Calculated properties

Cd2CuP2O8(001) surface in P-1, triclinic, d_slab = 13.0 Å | hybrid DFT (HSE06) | ionization potential 7.82 eV
GaTeSiAs in P3m1, sheet, 3 layers | vdW-DF-C09 (remark: doubtful) | ionization potential 5.24 eV
MgCu2GeSe4 in I-42m, (100) surface, 8.6 Å film | BEEF-vdW | ionization potential 5.60 eV
BaCaPb(101) surface in P4/nmm, tetragonal, d_slab = 13.3 Å | DFT-PBEsol | ionization potential 3.75 eV
BaZnOS(100) surface in Pca2_1, orthorhombic, d_slab = 9.4 Å | hybrid DFT (HSE06) | ionization potential 4.94 eV
RbAu2PSe4 in I222, (100) surface, 12.8 Å film | DFT (LDA) | ionization potential 4.61 eV
In2STe2(100) surface in Imm2, orthorhombic, d_slab = 4.4 Å | r²SCAN+D4 | ionization potential 5.79 eV
V2TiMoO8(100) surface in Cmm2, orthorhombic, d_slab = 9.7 Å | hybrid DFT (HSE06) (remark: doubtful) | ionization potential 6.59 eV
CsPb2Cl5(100) surface in Immm, orthorhombic, d_slab = 4.3 Å | r²SCAN+rVV10 | ionization potential 6.47 eV
pyrite-type PbO2(110) surface, d_slab = 5.7 Å | DFT (LDA) | ionization potential 6.89 eV
Rb2CuTaSe4(010) surface in Fddd, orthorhombic, d_slab = 13.8 Å | DFT (r2SCAN) | ionization potential 4.49 eV
MgLaCuP2 in P3m1, (11-20) surface, 8.2 Å film | hybrid DFT (HSE06) | ionization potential 4.11 eV
WSSe in Pnma, orthorhombic, sheet, 2-layer slab | rev-vdW-DF2 | ionization potential 5.20 eV
Ba2AuP(11-20) surface in R-3m, rhombohedral, d_slab = 13.9 Å | hybrid DFT (HSE06) | ionization potential 3.46 eV
Ni2PtF8, (001) film, thickness t ≈ 8 Å (ordered-cell indices), H substitution at the outermost F sites | DFT-PBEsol | ionization potential 5.77 eV
ordered In0.4Al0.6P0.6Sb0.4(11-20) surface in R3m, rhombohedral, d_slab = 8.3 Å | DFT (r2SCAN) | ionization potential 5.22 eV